Computed values

CsScBrCl2 (space group #63) | r²SCAN+rVV10, for the best-conducting or the mean polarisation | interband onset energy (interband ε₂ = 1, best-conducting or average polarisation): 0.37 eV | energy ħω_pl of the lowest plasma resonance (highest-conductivity or mean polarisation): 1.88 eV
BaGaSi (space group #187) | r²SCAN, for the best-conducting or the mean polarisation | interband onset energy (interband ε₂ = 1, best-conducting or average polarisation): 0.69 eV | energy ħω_pl of the lowest plasma resonance (highest-conductivity or mean polarisation): 11.34 eV
WOClF (space group #71) | r²SCAN+rVV10, for the best-conducting or the mean polarisation | interband onset energy (interband ε₂ = 1, best-conducting or average polarisation): 4.16 eV | energy ħω_pl of the lowest plasma resonance (highest-conductivity or mean polarisation): 3.00 eV
CaGeB (space group #187) | r²SCAN, for the best-conducting or the mean polarisation | interband onset energy (interband ε₂ = 1, best-conducting or average polarisation): 1.04 eV